Formula	Symmetry	Case	Theory	Remark	Result
rutile TiO$_{2}$	#136	osmium at the titanium position, spin magnetic moments of 1 and 0 μB in charge states -1 and -2, respectively	HISS	the spin is unsure; a lower electronic state was found; depends on the cell's size; the host also self-traps holes; such values missed their lab check	vertical emission energy for radiative hole capture at charge state -2 3.22 eV
monoclinic HfO$_{2}$	-	pair made of calcium at the hafnium position and interstitial fluorine, net spin moment: 1 μB for charge -2, 0 μB for charge -3, metastable defect configuration for charge -3	HSE06	one charge is never the lowest (negative U); the host also self-traps holes; such energies were too low in their lab check	vertical emission energy for radiative hole capture at charge state -3 0.81 eV; vertical hole photoionization energy of the defect in charge state -2 4.17 eV
alpha-Al$_{2}$O$_{3}$	#167	tin at the aluminum position, spin magnetic moments of 0 and 1 μB in charge states +1 and 0, respectively	HSE06	one charge is never the lowest (negative U); such energies were too low in their lab check	vertical emission energy for radiative capture of an electron by the defect in charge state +1 0.39 eV; optical ionization energy (vertical) for electron detrapping from charge 0 3.96 eV; vertical emission energy for radiative hole capture at charge state 0 4.15 eV; vertical hole photoionization energy of the defect in charge state +1 7.72 eV
monoclinic Ga$_{2}$O$_{3}$	-	selenium at the oxygen position, O site surrounded by 3 Ga atoms averaging 1.91 Å away, m$_{tot}$(q = +3) = 1 μB, m$_{tot}$(q = +2) = 0 μB	DD-r2SCAN	one charge is never the lowest (negative U); such values missed their lab check	vertical emission energy for radiative capture of an electron by the defect in charge state +3 2.86 eV; optical ionization energy (vertical) for electron detrapping from charge +2 5.27 eV
ZnGaInO$_{4}$	#10	pair made of an oxygen self-interstitial and an oxygen self-interstitial, cation-ordered cell, M = 1 μB at charge +1, M = 0 μB at charge 0	HSE06	one charge is never the lowest (negative U); the pair isn't bound at some charges; such energies were too low in their lab check	vertical emission energy for radiative capture of an electron by the defect in charge state +1 0.52 eV; vertical hole photoionization energy of the defect in charge state +1 2.50 eV
BN	#216	boron self-interstitial, spin magnetic moments of 1 and 0 μB in charge states +2 and +1, respectively	r2SCAN	one charge is never the lowest (negative U); such energies were too low in their lab check	vertical emission energy for radiative capture of an electron by the defect in charge state +2 1.68 eV; vertical hole photoionization energy of the defect in charge state +2 3.32 eV
GaN	-	pair made of magnesium at the gallium position and a gallium vacancy, net spin moment: 0 μB for charge 0, 1 μB for charge -1, metastable defect configuration for charge -1	HSE06	a lower electronic state was found; such energies were too low in their lab check	vertical emission energy for radiative capture of an electron by the defect in charge state 0 0.30 eV; optical ionization energy (vertical) for electron detrapping from charge -1 2.36 eV; vertical emission energy for radiative hole capture at charge state -1 0.86 eV; vertical hole photoionization energy of the defect in charge state 0 2.91 eV
HfZrO4	Pc	S on O's site, on the O site with 2 Hf + 2 Zr neighbours at a mean 2.19 Å, net spin 0 μB at charge +6 and 1 μB at charge +5	HISS	it has rearranged away from the named sites; one charge is never the lowest (negative U); an unsure charge correction; a lower structure may be missing; such values missed their lab check	vertical emission energy for radiative capture of an electron by the defect in charge state +6 1.13 eV; optical ionization energy (vertical) for electron detrapping from charge +5 5.69 eV
GaP	-	antimony at the gallium position, spin magnetic moments of 1 and 0 μB in charge states +1 and 0, respectively	DD-r2SCAN	such values missed their lab check	vertical emission energy for radiative capture of an electron by the defect in charge state +1 0.70 eV; optical ionization energy (vertical) for electron detrapping from charge 0 1.20 eV; vertical emission energy for radiative hole capture at charge state 0 1.15 eV; vertical hole photoionization energy of the defect in charge state +1 1.66 eV
cubic Y2O3	Ia-3	Bi on Y's site, on the Y site with 6 O neighbours at a mean 2.28 Å, net spin 1 μB at charge -1 and 0 μB at charge -2, in a metastable form at charge -2	DD-r2SCAN	one charge is never the lowest (negative U); such values missed their lab check	vertical emission energy for radiative capture of an electron by the defect in charge state -1 0.11 eV; optical ionization energy (vertical) for electron detrapping from charge -2 2.76 eV
MgO	-	iron at the magnesium position, spin magnetic moments of 4 and 5 μB in charge states +2 and +1, respectively	DD-r2SCAN	such values missed their lab check	vertical emission energy for radiative capture of an electron by the defect in charge state +2 6.49 eV; vertical hole photoionization energy of the defect in charge state +2 2.14 eV
hexagonal La$_{2}$O$_{3}$	#164	chromium at the lanthanum position, spin magnetic moments of 3 and 4 μB in charge states 0 and -1, respectively	r2SCAN	such energies were too low in their lab check	vertical emission energy for radiative capture of an electron by the defect in charge state 0 0.14 eV; optical ionization energy (vertical) for electron detrapping from charge -1 3.31 eV
cubic In$_{2}$O$_{3}$	-	silver at the indium position, In site surrounded by 6 O atoms averaging 2.18 Å away, m$_{tot}$(q = +2) = 0 μB, m$_{tot}$(q = +1) = 1 μB	HSE06	a lower electronic state was found; such energies were too low in their lab check	vertical emission energy for radiative capture of an electron by the defect in charge state +2 1.14 eV
GaAs	-	pair made of sulfur at the arsenic position and a gallium vacancy, spin magnetic moments of 2 and 1 μB in charge states 0 and -1, respectively	HSE06	the spin is unsure; such energies were too low in their lab check	vertical emission energy for radiative capture of an electron by the defect in charge state 0 0.98 eV; vertical hole photoionization energy of the defect in charge state 0 0.37 eV
ZnO	-	phosphorus at the oxygen position, spin magnetic moments of 1 and 0 μB in charge states +6 and +5, respectively	HISS	it has rearranged away from the named sites; the same atoms are lower as another defect; an unsure charge correction; such values missed their lab check	vertical emission energy for radiative capture of an electron by the defect in charge state +6 1.71 eV; vertical hole photoionization energy of the defect in charge state +6 1.76 eV
Si	-	pair made of boron at a substitutional site and tellurium at a substitutional site, spin magnetic moments of 0 and 1 μB in charge states +1 and 0, respectively	DD-r2SCAN	depends on the cell's size; such values missed their lab check	vertical emission energy for radiative capture of an electron by the defect in charge state +1 0.14 eV; optical ionization energy (vertical) for electron detrapping from charge 0 0.19 eV; vertical emission energy for radiative hole capture at charge state 0 0.96 eV; vertical hole photoionization energy of the defect in charge state +1 1.01 eV